Simulation summary

r2SCAN+rVV10 gives YPaS4 (C2/m) (at 300 K) a median mean free path (MFP) of heat-conducting phonons of 61 nm, a median group velocity v<sub>g</sub> of the heat carriers of 2.7 km/s and a median phonon lifetime (heat-carrying modes) of 21 ps.